Compound  Space group  Method  Remark  Highest optical phonon frequency at Γ [1/cm]
orthorhombic Ga₃PAsSb  Imm2  PBEsol  without LO-TO splitting  332